{"formula": "monoclinic GaInCu2MgS5", "sg": "Cm", "xc": "MS-PBEl", "remark": "doubtful: it includes the strain energy of another functional's geometry", "energy of mixing ΔE_mix (reference states: MgCu2In2S5 and MgCu2Ga2S5, both in space group Cm) [meV atom⁻¹]": 3.990}